Simulation summary

A nanosheet of PtSe2 (bilayer, parallel stacking, Se over Se) was studied in HSE06@PBE, where its electron affinity equals 4.3 eV.
Within PBEsol, IrPd [P4/mmm] (superlattice with 1/1 periodicity) is found to have a near-Fermi-level density of states (DOS, window half-width ≈ 0.4 eV) of 1.292 states/eV per atom, a shear modulus (VRH average) of 133.1 GPa, a Young's modulus E in the Hill approximation of 347.0 GPa, an unscreened plasma energy averaged over polarisation directions of 7.704 eV, a ħω_p,ab of 7.763 eV and a c-axis unscreened plasma energy of 7.587 eV.
Within PW91, a nanosheet of Te2V (parallel-stacked bilayer, Te on top of V) is found to have a vacuum work function of 4.6 eV.
AsIn4P2Sb [Pmm2] (superlattice with 2/2 periodicity) was studied in PBEsol, where its V/N equals 28 A^3/atom.